Mg3Hf2ZrN6 (space group C2/m), holes | r²SCAN+SOC | thermoelectric power at 300 K and a carrier density of 1e+18 cm⁻³: 566 uV/K | thermoelectric power at 300 K and a carrier density of 1e+19 cm⁻³: 375 uV/K | thermoelectric power at 300 K and a carrier density of 1e+20 cm⁻³: 215 uV/K | thermoelectric power at 300 K and a carrier density of 1e+21 cm⁻³: 81 uV/K
MgNb2O4 (space group Pbcm), electrons | r²SCAN+SOC | thermoelectric power at 300 K and a carrier density of 1e+18 cm⁻³: -628 uV/K | thermoelectric power at 300 K and a carrier density of 1e+19 cm⁻³: -431 uV/K | thermoelectric power at 300 K and a carrier density of 1e+20 cm⁻³: -245 uV/K | thermoelectric power at 300 K and a carrier density of 1e+21 cm⁻³: -88 uV/K
SrLaAgTe2S (space group Cmcm), electrons | r²SCAN+SOC | thermoelectric power at 300 K and a carrier density of 1e+18 cm⁻³: -440 uV/K | thermoelectric power at 300 K and a carrier density of 1e+19 cm⁻³: -247 uV/K | thermoelectric power at 300 K and a carrier density of 1e+20 cm⁻³: -89 uV/K | thermoelectric power at 300 K and a carrier density of 1e+21 cm⁻³: -27 uV/K
lanarkite (Pb2O(SO4)), holes | r²SCAN+SOC | thermoelectric power at 300 K and a carrier density of 1e+18 cm⁻³: 714 uV/K | thermoelectric power at 300 K and a carrier density of 1e+19 cm⁻³: 515 uV/K | thermoelectric power at 300 K and a carrier density of 1e+20 cm⁻³: 318 uV/K | thermoelectric power at 300 K and a carrier density of 1e+21 cm⁻³: 125 uV/K